Computed values

## VMoB (Cmcm)
r²SCAN results
D(E) averaged from about 0.2 eV below to about 0.2 eV above E$_F$: 0.421 states/eV per atom

## TaW$_7$ (C2/m, No. 12), uniaxial strain ∥ [100]: +1.6%, transverse dimensions constant
HSE results
D(E) averaged from about 0.2 eV below to about 0.2 eV above E$_F$: 0.274 states/eV per atom
strain energy per atom: 5.927 meV atom⁻¹
uniaxial stress (+ tensile, − compressive): 6.932 GPa

## Sc4Au3Zn (P4/mmm)
GGA-PBEsol results
D(E) averaged from about 0.2 eV below to about 0.2 eV above E$_F$: 0.757 states/eV per atom
shear modulus (VRH average): 42.59 GPa
Young's modulus E in the Hill approximation: 112.8 GPa
single-crystal elastic constant C11: 140.9 GPa
single-crystal elastic constant C12: 90.61 GPa
single-crystal elastic constant C13: 89.97 GPa

## TiNi6Si (P4/mmm), on the lattice of VNi6Si
vdW-DF-cx results
D(E) averaged from about 0.2 eV below to about 0.2 eV above E$_F$: 0.374 states/eV per atom